First-principles data

## zinc-blende gallium phosphide (F-43m), oxygen at the phosphorus position paired with a hydrogen interstitial, charge +1, spin 1/2, about Cs symmetry, nucleus: H with 1 O at 0.99 Å, part of the defect, 2.19 Å from the atom with the most spin
HSE06 results
remark: this charge is never the stable one
isotropic hyperfine constant a of the ¹H nucleus: -15.8 MHz
electron–nuclear dipolar coupling A_dip of ¹H (A∥ = A_iso + 2A_dip): 22.7 MHz
∫(ρ↑ − ρ↓) dV over the atom's Voronoi cell: 0.247 electrons
l = 0 projected spin population in the atom's PAW sphere: -0.002 electrons
l = 1 component of the spin population in the atom's PAW sphere: 0.016 electrons

## amorphous ternary oxide containing indium and zinc in a mole ratio of 1 to 5, O atom (bonded to 1 In and 3 Zn at 1.92 to 2.28 Å), defect-free, quenched sample 3
HSE06 on r2SCAN geometries results
remark: such values missed their lab check; a learned potential made the glass
NQCC C_Q for ¹⁷O: -2.25 MHz

## GaN(0001) with an overlayer of Al2O3, Al atom (bonded to 1 H at 1.67 Å and 4 O at 1.82 to 1.93 Å; bonded to the added H; 2.0 Å into the amorphous Al2O3 from the interface at the Ga face (0001) of GaN) at an O vacancy with added 2 H (charge 0; 0.7 Å into the amorphous Al2O3 from the interface at the Ga face (0001) of GaN) in a stack
HSE06 ΔSCF results
remark: atoms' shifts narrowly missed their lab check; one small model of the interface; the glass has partly ordered; the frozen core made Al's shifts 12% off in test molecules
Al 2p binding energy shift relative to the average inside the defect-free amorphous Al2O3: -0.45 eV

## polar Pca2_1 Hf0.5Zr0.5O2(001) slab between the (110) faces of two molybdenum electrodes shorted together, 8 cation planes thick, ordered alloy, bcc Mo strained to fit the film, abrupt single-domain model, polarization counted from cubic fluorite, with Ti in place of the metal of the electrode's first plane at its top interface, polarized toward the top interface
LDA on r2SCAN+rVV10 geometries results
remark: not checked against measurements; a band edge is near the Fermi level in r2SCAN+rVV10, so carriers may spill into the film; electrons in the film probably pin an interface's barrier
ΔΦBn at the top interface vs. the unmodified interface: -0.96 eV

## α-cristobalite SiO2(101) with 4.9 single silanols per nm², loss peak (mostly the O-H stretch of weakly hydrogen-bonded OH bonded to Si) in the infrared difference spectrum (after less before, reacting groups only, field normal to the surface, 20 cm-1 line width) of the step O-MoCl4* + N2H4 → O-MoCl3(NHNH2)* + HCl (earlier: MoCl5 binds at O-H and loses Cl as HCl), 1.6 nm² cell
r2SCAN+rVV10 results
remark: not checked against measurements; the product may have lower forms
IIR lost per cell (one line of equal height): 150 km/mol

## wurtzite beryllium oxide (P63mc), boron at the beryllium position, net spin 0 μB at charge -1 and 1 μB at charge -2
HSE06 results
remark: it has rearranged away from the named sites; one charge is never the lowest (negative U)
transition level ε(-1/-2) measured from the VBM: 8.80 eV
transition level ε(-1/-2) measured down from the CBM: 0.76 eV

## HCl-assisted H2O2 oxidation of the Si–H bond in SiH2(SiH3)-H in water (Si cluster model), 3 further explicit waters, etchant at 1 mol/L, its parts already together, one-step oxidation
ωB97M-V/SMD//B3LYP-D4 results
remark: this method missed its lab check; probably too high, as this functional overestimates saddles with a long O-O bond
gas-phase ΔEel part of the activation Gibbs energy at 25 °C: 71.4 kJ/mol
ΔΔG‡_solv (continuum model, 25 °C): 35.1 kJ/mol
ΔZPVE term in ΔG‡ (25 °C): -6.6 kJ/mol
thermal enthalpy contribution to the Gibbs free energy of activation at 25 °C: 2.7 kJ/mol
−TΔS contribution to ΔG‡ at 25 °C: 42.4 kJ/mol

## InGaZnO4 quenched into the amorphous state at 270 K ps⁻¹, In atom (bonded to 6 O; 3.12 Å from the defect) at an O vacancy with one H 2.7 Å away (charge -1; as H on metal; the missing O was bonded to 1 In, 1 Ga and 1 Zn; the metals nearest to the vacant site are In at 1.3 Å, Ga at 1.6 Å, Zn at 2.7 Å, In at 3.1 Å and Ga at 3.4 Å)
r2SCAN results
remark: such values missed their lab check, which had only other elements; a learned potential made the glass; metals trap two of the electrons, and in HSE06 such forms are almost never as stable as charge +1
¹¹⁵In quadrupole coupling C_Q (eQV_zz/h): 187 MHz
electric-field-gradient (EFG) asymmetry η: 0.13

## monoclinic ZrO2 (P21/c), Rh on Zr's site, charge -2, spin 1/2, about C1 symmetry, nucleus: Rh with 5 O at 2.02 to 2.19 Å, part of the defect and with the most spin
DD-PBE0 on HSE06 geometries results
remark: transition-metal guests' couplings missed their lab check; this charge is never the stable one; the orbital term is left out, and may be large
¹⁰³Rh isotropic hyperfine coupling constant A_iso: 43.3 MHz
anisotropic ¹⁰³Rh hyperfine constant b (A∥ = a + 2b): -23.2 MHz

## heterostructure of SiO2 on 4H-SiC with (1-100) substrate orientation, C atom (bonded to 1 H at 1.10 Å and 3 Si at 1.81 to 1.84 Å; bonded to the added H; 0.7 Å into the 4H-SiC from the interface) at interstitial H (charge -1; 1.7 Å into the 4H-SiC from the interface) in a stack
HSE06 ΔSCF results
remark: atoms' shifts narrowly missed their lab check; one small model of the interface
ΔEB(C 1s) relative to the same atom in the defect-free system: -2.41 eV

## fluorinated α-Al2O3(0001), with 10.2 F per nm², reaction Al* + 3 F* + SiCl4(g) → Al vacancy + AlF2Cl(g) + SiFCl3(g) at a top Al atom (originally bonded to 3 F and 3 O), in a rebuilt form of the surface, 1.37 nm² cell
RPBE//r2SCAN+rVV10 results
remark: r2SCAN+rVV10 missed its lab check on which materials etch; the surface has many rebuilt forms, and lower ones may exist
energy change of the overall reaction per etched atom: 2.51 eV

## dissociation of adsorbed AlClI3 into AlI3* and Cl* on Al-terminated NiAl(100)
r2SCAN+rVV10//rev-vdW-DF2 results
remark: the same calculation in rev-vdW-DF2 missed its lab check; an adsorbate has partly split
activation barrier relative to the adsorbed reactant: 0.23 eV

## a single S adatom on Al(111)
r2SCAN+rVV10 in VASP results
remark: this method missed its lab check on barriers
lowest hopping diffusion barrier: 0.524 eV

## the gas-phase abstraction Ir(cod)Cp + OH → Ir(cyclo[CH2CH2CHCHCH2CHCHCH])Cp + H2O, cod: 1,5-cyclooctadiene
PW6B95-D3(BJ)//ωB97X-D3(BJ) results
remark: the same calculation in ωB97M-V missed its lab check on activation energies
298 K activation enthalpy for the doublet channel measured from the separated-reactant asymptote: -28.9 kJ/mol

## amorphous Ga-Zn oxide (Ga:Zn = 1:5), Zn atom (bonded to 4 O; 3.29 Å from the defect) at interstitial H (charge +1; as a hydroxyl; nearest metals Zn at 2.4 Å, Zn at 2.4 Å, Zn at 2.5 Å, Zn at 2.5 Å and Zn at 2.7 Å)
HSE06 on r2SCAN geometries results
remark: such values missed their lab check; a learned potential made the glass; the sign means little, as η is near 1
⁶⁷Zn quadrupole coupling C_Q (eQV_zz/h): -25.3 MHz

## bare MgO(100), ordered monolayer of the alcohol C4H10O (R-OH → RO* + H*, R = butyl, H* on a surface anion), 3.25 molecules per nm², 2 per cell
r2SCAN+rVV10 on rev-vdW-DF2 geometries results
remark: not checked against measurements; protons moved, so the layer isn't quite the equation's product
monolayer formation energy per molecule from the uncoated substrate and the vapor (negative values favorable): -1.15 eV

## m-HfO2(001), bare and reconstructed, then with O replaced by 2 Br at 2.8 per nm², recoil ejection of HfBr2 from the surface, kick along the outward normal to the group HfBr2 as a whole with ligands that it shared with its neighbours, which has 3 Hf-O and 2 Br-Hf bonds to the surface and whose Hf lies 2.47 Å below the highest atom, 1.06 nm² cell at 0 K, one trajectory after a recoil of 11.77 eV, the departing fragment being the kicked atoms with any ligands that hung on them, less any that have broken away
r2SCAN molecular dynamics results
remark: may be off, as the trajectory didn't conserve energy well
upward displacement of the departing fragment at t = 284.03 fs: 3.50 angstrom
upward displacement of the departing fragment at t = 380.03 fs: 4.02 angstrom

## clean anatase-TiO2(101) slab, C atom (bonded to H and 3 F) of intact adsorbed CHF3, coverage 0.86 per nm²
r2SCAN on r2SCAN+rVV10 geometries results
ground-state partial charge on C from Bader analysis: 1.79 e
Bader charge on core-ionised C, counting the hole's positive charge: 0.89 e
screening electrons gained by the adsorbate with the core hole (Bader count, which overstates charge transfer): 0.10

## As solute at the Σ11 (332)/[1-10] symmetrical tilt grain boundary of bcc Mo, substituting for Mo 0.7 Å from the boundary plane, one solute atom per 0.93 nm²
r2SCAN results
remark: this method missed its lab check
energy of the segregated solute minus that of the solute on a substitutional site in bulk Mo: -0.98 eV

## deprotonation of [Sn(C2O4)(OH)2(H2O)2] to [Sn(C2O4)(OH)3(H2O)]⁻ and H⁺ in aqueous solution, ligand, in any protonation state: oxalate
r2SCAN-D4/SMD//B3LYP-D4 with no outer waters and a literature proton hydration energy results
remark: the same calculation in ωB97M-V/SMD missed its lab check; the method's mean absolute error on like measurements is 4.0 log units
−log₁₀ Ka (T = 25 °C): -0.5

## amorphous InGaZnO_x (In/Ga/Zn molar ratio 3/2/1), In atom (bonded to 5 O at 2.10 to 2.39 Å), defect-free, quenched sample 8
HSE06 on r2SCAN geometries results
remark: such values missed their lab check, which had only other elements; a learned potential made the glass
¹¹⁵In quadrupole coupling C_Q (eQV_zz/h): 171 MHz

## amorphous InGaZnO_x (In/Ga/Zn molar ratio 2/3/1), H atom (of a hydroxyl; nearest O at 0.974 and 2.01 Å; its O has Ga at 1.91 Å (which has 5 O), In at 2.37 Å (6 O)) at interstitial H (charge +1; as a hydroxyl; nearest metals Ga at 2.3 Å, Ga at 2.6 Å, In at 2.6 Å, In at 3.0 Å and Ga at 3.0 Å)
LAK on r2SCAN geometries results
remark: such values missed their lab check, which had only other elements; a learned potential made the glass
²H quadrupole coupling constant C_Q: 0.266 MHz
electric-field-gradient (EFG) asymmetry η: 0.09

## a 3-layer stack of α-In2Se3-type In2S3 (fourfold side down) in AbBcA BaAcB AbBcA stacking, sites lettered from the bottom, anions in capitals
r2SCAN+rVV10 results
remark: not checked against measurements; rough, as the gap is nearly or fully closed
average electrostatic potential at the atoms of layer 2 relative to those of layer 1 (layers numbered from the bottom): -977.6 mV
charge transfer (CT) in electrons from lower layer 1 to upper layer 2: -15.84 ×10¹² cm⁻²
average electrostatic potential at the atoms of layer 3 relative to those of layer 2 (layers numbered from the bottom): -967.1 mV
charge transfer (CT) in electrons from lower layer 2 to upper layer 3: -16.27 ×10¹² cm⁻²

## gas-phase dissociative electron attachment e⁻ + Sc(OEt)3 → Sc(OEt)2⁻ + OEt
PBE0-D3(BJ)//ωB97X-D3(BJ) results
remark: not checked against measurements; a structure keeps a stray imaginary mode
0 K thermochemical threshold energy: 4.07 eV

## amorphous InGaZnO_x (In/Ga/Zn molar ratio 2/1/3), O atom (bonded to 1 In and 3 Zn; 2.72 Å from the defect) at interstitial H (charge -1; as a hydroxyl; nearest metals Zn at 2.3 Å, Zn at 2.4 Å, Ga at 2.7 Å, Zn at 2.9 Å and Ga at 3.0 Å)
HSE06 on r2SCAN geometries results
remark: such values missed their lab check; a learned potential made the glass; it may ionize in a larger cell; metals trap two of the electrons, and in HSE06 such forms are almost never as stable as charge +1
NQCC C_Q for ¹⁷O: 5.11 MHz

## monoclinic YAl3N4 (Cm), rhenium at the yttrium position, an ordered alloy
HSE06 results
spectral width of the emission at T = 300 K (h⁺ capture, initial q = +1): 0.56 eV

## HZO (HfZrO4) (Pc), fluorine at the oxygen position paired with tantalum at the hafnium position, polar orthorhombic phase, Hf and Zr in alternate (001) planes, charge -1, spin 1/2, on the O site with 2 Hf and 2 Zr at a mean 2.19 Å, about C1 symmetry, nucleus: F with 2 Zr at 2.16 to 2.33 Å, 1 Hf at 2.21 Å and 1 O at 2.47 Å, part of the defect, 3.08 Å from the atom with the most spin
PBEsol on HSE06 geometries results
remark: this charge is never the stable one
∫(ρ↑ − ρ↓) dV over the atom's Voronoi cell: 0.004 electrons

## Si0.5Ge0.5(100) decorated with OH on each dimer's Si atom and H on its Ge atom, zigzag along the row, band of the symmetric Si-C stretch of CH3 bonded to Si (mixed with the symmetric Si-O stretch of O bonded to two Si; the higher in wavenumber of 2 such; one mode per cell) at the reacting site after the step O-H* + SiMe3(NMe2) → O-SiMe3* + HNMe2, 1.2 nm² cell
PBEsol results
remark: not checked against measurements; one random arrangement of the alloy; the product may have lower forms
per-cell infrared absorption intensity for light polarized normal to the surface: 0.4 km/mol

## reaction Si2H6* + Br* → SiH3SiH2* + HBr* on Si-terminated NbSi2(10-12) precovered with 6.5 Br per nm², 1.53 nm² cell
harmonic transition-state theory on rev-vdW-DF2 results
remark: this method missed its lab check on clean surfaces' barriers; the surface itself rearranges; the layer rearranges into a higher form than its reference, and a lower one may exist; an adsorbed state may be short-lived; the barrier may be too high, as the path starts above the reactants' lowest state
log10 kb (s⁻¹ per site, unit coverages) at 300 °C: -3.2

## β-Si3N4(10-10) with a mixed termination of 4.5 NH2 nm⁻² and 4.5 NH nm⁻², etch step (*N)2SiF2 + HCl(g) → (*N)SiClF2 + *NH (HCl breaking the Si-N back bond; once the site has reacted with 1 HF), 1.32 nm² cell
transition-state theory on rev-vdW-DF2//r2SCAN+rVV10 results
remark: r2SCAN+rVV10 missed its lab check on barriers; a higher saddle may lie on the way; the saddle covers only a later part of the step
log10 of the rate of passage through the TS in s⁻¹ per free site from the gas-phase reactant at 1 Torr and 250 °C: -8.9
log10 of the rate of passage through the TS in s⁻¹ per free site from the gas-phase reactant at 1 Torr and 600 °C: -4.5

## a 3-atom W cluster on bare C54-TiSi2(001), lowest form found, unreacted with the surface
RPBE results
remark: the same calculation in r2SCAN+rVV10 missed its lab check; rests on an intact structure that is metastable against reacting with the surface; the thin slab distorts; the surface is metastable, as it has a lower form
energy gain per atom on clustering of isolated adatoms (positive if clustering is favorable): 1.01 eV
energy to remove one atom from the cluster as an isolated adatom: 1.76 eV
energy per atom relative to the bulk metal: 1.89 eV
binding energy per atom relative to free atoms (positive = bound): 5.76 eV

## sinoite (disilicon dinitride oxide), boron at the silicon position paired with oxygen on the nitrogen site, in its lowest form at each charge
DD-r2SCAN results
remark: the pair may not be bound; not checked against measurements
transition level ε(0/-2) measured from the VBM: 6.81 eV
pressure coefficient of the energy separation from the VBM up to the (0/-2) level: 26 meV/GPa
pressure coefficient of the energy separation from the (0/-2) level up to the CBM: 37 meV/GPa